First-principles data

RaPdO3 in P6_3mc / DFT (LDA) (remark: doubtful: it includes the strain energy of another functional's geometry) / ΔH_f -1.79 eV per atom
Mg2IrSi2 in P4/mbm / r2SCAN+SOC / ΔH_f -0.50 eV per atom